HSE06 gives interstitial H near the interface of SiO2 on Si0.5Ge0.5(001) strained to Si (4.0 Å into the Si0.5Ge0.5 from interface 2, 2 Si neighbours at charge +1, 1 Si at charge -1) (remark: one site in one model; a metastable level; its depth differs with its charge; this method missed its lab check) a transition level above valence band of Si0.5Ge0.5 (+1/0) of 0.59 eV, a transition level below conduction band of Si0.5Ge0.5 (+1/0) of 0.15 eV, a transition level above valence band of amorphous SiO2 (+1/0) of 5.28 eV and a transition level below conduction band of amorphous SiO2 (+1/0) of 2.20 eV.